First-principles data

Calculations on the band of the symmetric C-H stretch of CH2 bonded to two C (one mode per cell) at the reacting site after the step Ru(chd)(CO)3 → Ru(chd)(CO)2* + CO (chd = 1,3-cyclohexadiene) on α-cristobalite SiO2(101) with a single-silanol density of 4.9 nm⁻² (1.6 nm² cell) with PBEsol (remark: the product may have lower forms) yield a mean length of the bonds involved in the stretch of 1.108 angstrom.